Nb3VN4 (P-6m2), (11-20) surface, 4.4 Å film; PBE (remark: doubtful: it includes the strain energy of another functional's geometry); surface energy: 2.6 J/m2
titanium nitride, (001) surface, 4.2 Å thick film; r2SCAN; surface energy: 1.6 J/m2
MnFeB8 (P2/m), (110) surface, 10.0 Å thick film; MACE-MPA-0 (machine-learned potential); surface energy: 2.0 J/m2
CrB-type SrSi (Cmcm), (001) surface, 6.1 Å film; PBE; surface energy: 0.7 J/m2
ordered Hf0.5Zr0.5O2 (Pmmn), (010) surface, 5.4 Å thick film; PBEsol; surface energy: 1.8 J/m2
Ga3AsSb2 (Cmc21), (110) surface, 4.1 Å film; r2SCAN (remark: doubtful: it includes the strain energy of another functional's geometry); surface energy: 0.4 J/m2
Sn3Se2Te (Immm), (100) surface, 6.5 Å thick film; LDA (remark: doubtful: it includes the strain energy of another functional's geometry); surface energy: 0.6 J/m2
Ga3P2As (P3m1), (11-20) surface, 7.7 Å thick film; LDA; surface energy: 0.9 J/m2
HfTiRuCu (P4mm), (110) surface, 8.8 Å thick film; PBEsol; surface energy: 2.0 J/m2
zinc metastannate (C2/m), (001) surface, 5.8 Å thick film; rigid-ion Morse (force field); surface energy: 1.1 J/m2
wurtzite AlSb (P63mc), (11-20) surface, 6.5 Å film; PBE+D3 (remark: doubtful: it includes the strain energy of another functional's geometry); surface energy: 0.7 J/m2
molybdenum, (111) surface, 7.2 Å thick film; MEAM (force field); surface energy: 3.0 J/m2; vs observed: Mo (bcc, Im-3m): mean surface energy = 2.2 J/m²
MgCu2O3 (Pmmn), (010) surface, 14.3 Å thick film; PET-OMat-S (machine-learned potential); surface energy: 1.3 J/m2
Heusler FeCo2Ge (Fm-3m), (110) surface, 6.0 Å film; SevenNet-0 (machine-learned potential); surface energy: 1.8 J/m2
CoPtGeSi (P21), (100) surface, 14.3 Å thick film; PBEsol; surface energy: 0.9 J/m2
TlAuP2 (R3m), (11-20) surface, 8.1 Å thick film; PBEsol; surface energy: 0.4 J/m2
ordered CdS0.5Se0.5 (P3m1), (11-20) surface, 6.4 Å thick film; PET-OMAD-S (machine-learned potential); surface energy: 0.4 J/m2
scandium niobate (I41/a), (001) surface, 10.6 Å thick film; PBE; surface energy: 0.6 J/m2
zinc-blende CdTe (F-43m), (110) surface, 11.4 Å film; PBEsol; surface energy: 0.3 J/m2
TaVO5 (P21/m), (010) surface, 9.3 Å thick film; PET-OMat-S+D3(BJ) (machine-learned potential); surface energy: 0.9 J/m2
α-titanium, (0001) surface, 7.0 Å thick film; LDA (VWN) (remark: doubtful: it includes the strain energy of another functional's geometry); surface energy: 2.2 J/m2; vs observed: Ti (P63/mmc): mean surface energy = 1.7 J/m²
lithium gallium telluride (R3m), (11-20) surface, 6.5 Å thick film; RPBE (remark: doubtful: it includes the strain energy of another functional's geometry); surface energy: 0.1 J/m2
TaMo (Cmmm), (100) surface, 6.4 Å thick film; PBEsol; surface energy: 3.7 J/m2
fluorite cadmium fluoride, (111) surface, 9.5 Å thick film; PET-MAD-S 1.6+D3(BJ) (machine-learned potential); surface energy: 0.6 J/m2